First-principles data

[r2SCAN] Hg2K2TeO6 (C2/m): b-axis hole effective mass = 2.5 m_0, hole effective mass mh* at 7° from [100] = 8.3 m_0, hole eff. mass (7° from ab-plane normal) = 40 m_0
[r2SCAN] Pb4Ga4GeS12 (P-421c): effective mass of holes in the a–b plane = 18 m_0, hole effective mass along [001] = 3.7 m_0
[r2SCAN+U+rVV10] RhMnKCl6 (P312): effective mass of holes in the a–b plane = 8.3 m_0, hole effective mass along [001] = 11 m_0
[r2SCAN+rVV10] C12H6N4O2S (P-1): hole eff. mass (13° from ab-plane normal) = 5.6 m_0, mh at 25° to the (100) plane normal = 12 m_0, hole effective mass along a direction 14° from [110] = 20 m_0
[r2SCAN] AlMg2BiO6 (R3): effective mass of holes in the a–b plane = 4.6 m_0, hole effective mass along [001] = 3.4 m_0
[r2SCAN+rVV10] HgTl2Cl2 (Cmcm): hole effective mass along [001] = 0.28 m_0, b-axis hole effective mass = 0.32 m_0, a-axis hole effective mass = 1.1 m_0
[r2SCAN] LaScAs2O8 (P-3m1): effective mass of holes in the a–b plane = 5.4 m_0, hole effective mass along [001] = 7.7 m_0
[r2SCAN] PuSrO4 (C2/m): mh at 5° to the (100) plane normal = 1.1 m_0, b-axis hole effective mass = 2.5 m_0, effective mass of holes at 5° to the c-axis = 2.9 m_0
[r2SCAN] YBiCu2O2S2 (P4mm): effective mass of holes in the a–b plane = 2.1 m_0, hole effective mass along [001] = 3.2 m_0
[r2SCAN+rVV10] Bi2Mn2Ba (I4/mmm): effective mass of holes in the a–b plane = 2.0 m_0, hole effective mass along [001] = 0.24 m_0
[r2SCAN+rVV10] CsPHS3 (Cm): b-axis hole effective mass = 0.87 m_0, a-axis hole effective mass = 0.98 m_0, mh* (⊥ ab plane) = 45 m_0
[r2SCAN+rVV10] HfCu2TlBr8 (P-1): mh at 6° to the (100) plane normal = 2.6 m_0, effective mass of holes at 3° to the c-axis = 4.8 m_0, effective mass of holes at 2° to the ac-plane normal = 33 m_0